At the HSE06 level, ZrNbZn6 (Amm2) shows a density of states within about 0.4 eV of the Fermi level of 0.405 states/eV per atom. According to r²SCAN, Sb3S3O (P63/m) (remark: doubtful) has a density of states within about 0.4 eV of the Fermi level of 0.255 states/eV per atom. At the GGA-PBEsol level, L12 PuAl3 shows a density of states within about 0.4 eV of the Fermi level of 1.075 states/eV per atom, a shear modulus (Hill average) of 68.84 GPa, a Young's modulus (Hill average) of 163.3 GPa, a largest spin moment on one atom of 4.832 μB, a Poisson's ratio (Hill average) of 0.186 and a longitudinal speed of sound in a polycrystal of 4.963 km/s. According to rVV10, Pd6TeSe7 (Cm) has a density of states within about 0.4 eV of the Fermi level of 0.464 states/eV per atom. According to GGA-PBEsol, CrAuTe4 (P2/m) has a density of states within about 0.4 eV of the Fermi level of 0.373 states/eV per atom and a largest spin moment on one atom of 2.810 μB. According to r²SCAN, NbMn2Ga (Fm-3m) (non-spin-polarized) has a density of states within about 0.4 eV of the Fermi level of 1.408 states/eV per atom and an energy relative to the ferromagnetic start of 553.2 meV per Mn atom. According to HSE03, Sc2W2BC2 (P1) has a density of states within about 0.4 eV of the Fermi level of 0.348 states/eV per atom. According to HSE06, Ni5Sn (R32) (ferromagnetically ordered) has a density of states within about 0.4 eV of the Fermi level of 0.341 states/eV per atom, a spin polarisation near the Fermi level of -18.96 % and a largest spin moment on one atom of 0.920 μB.